{"formula": "outward diffusion of H at the Al-terminated RuAl(100) surface", "case": "the most weakly bound atom of an adsorbed layer of 9.8 H atoms/nm² (7 per cell), with the others left on the surface, from its most stable site up to 2.15 Å deep to that on the surface", "xc": "rev-vdW-DF2", "remark": "not checked against measurements", "overall barrier (without zero-point energy) [eV]": 0.20, "zero-point correction to the barrier [eV]": -0.03, "rate prefactor (300 °C) [s⁻¹]": 1.1e+13}
{"formula": "AlN", "sg": "P6_3mc, no. 186", "case": "(10-10) cleavage through a layer of interstitial H, WZ phase, H coverage of the plane 3.24 nm⁻² = 1 per 2 primitive surface cells, cell charge q = 0, interlayer distance at the cut 1.79 Å, both surfaces Al–N terminated", "xc": "r2SCAN", "remark": "not checked against measurements; may depend on the slab's thickness", "change in the relaxed work of separation per H atom (its segregation energy from the crystal to the new surface, negative if it embrittles) [eV]": -3.18, "relative change in the relaxed work of separation (from the pure crystal's) [%]": -34.1, "relaxed work of separation (both faces together) [J/m²]": 3.19}
{"formula": "dissociative electron ionisation of an isolated WHF2 molecule into WHF⁺, atomic fluorine and 2 outgoing electrons", "xc": "PBE0-D3(BJ)//ωB97X-D3(BJ)", "remark": "not checked against measurements; a ground state's spin is unsure", "thermochemical threshold energy at 0 K [eV]": 14.10}
{"formula": "model of the native oxide film on cobalt, wurtzite CoO(0001) with bridging OH at a surface density of 5.7 nm⁻²", "case": "reaction O-H* + Hf(OiPr)4 → O-Hf(OiPr)3* + iPrOH (Hf(OiPr)4 = tetraisopropoxohafnium), cell footprint 1.40 nm²", "xc": "HSE06-D3(BJ)//r2SCAN+rVV10", "remark": "not checked against measurements", "reaction energy (from the separated reactants to the adsorbed products) [eV]": -2.41, "reaction energy (from the separated reactants to the separated products) [eV]": -1.92, "desorption energy of the gaseous product [eV]": 0.49}